DFT results

## CaZn<sub>4</sub>O<sub>5</sub> (space group I4/mmm, No. 139)
OFR2 results
theoretical E<sub>g</sub>: 0.9 eV

## SrZrAsPO₈ (space group Cm)
MACE-MPA-0 (machine-learned potential) results
average volume per atom: 15 Å³/atom

## HfCo<sub>3</sub> (space group Pm-3m, No. 221), lattice fixed to that of HfIr<sub>3</sub>
DFT (LDA) results
net magnetization: 0.7 Bohr magnetons per atom
measured: unstrained HfCo3 (C15, Fd-3m): saturation moment per atom = 0.09 μB

## B2 ScIr
DFT-PBEsol results
unit-cell parameter a: 3.191 Å
crystal density: 12.12 g/cm^3
average nearest-neighbor distance: 2.763 Å
mean nearest-neighbour (NN) distance of iridium for a coordination number of 8: 2.764 Å
measured: a = 3.205 Å (CsCl type)